Calculated properties

pristine RuAl(110), surface Ru atom (bonded to 6 Al and 4 Ru, and to 2 C and Co of the adsorbate; 0.3 Å above the adsorbate-free surface's top heavy atom; one of 2 alike) beside intact adsorbed CoCp2, surface concentration Γ = 1.00 nm⁻²
functional: r²SCAN+rVV10
remark: partly dissociated, with a bond stretched by over 18%; at best metastable, as a reacted form is lower
length of the shortest ruthenium–aluminum bond: 2.56 Å
largest bond length d(Ru–Al): 2.83 Å
length of the shortest ruthenium–ruthenium bond: 2.93 Å
Ru-Ru bond length (max): 3.18 Å
shortest Ru–C bond length to the adsorbate: 2.16 Å
distance from Ru to its farthest bonded C neighbour in the adsorbate: 2.34 Å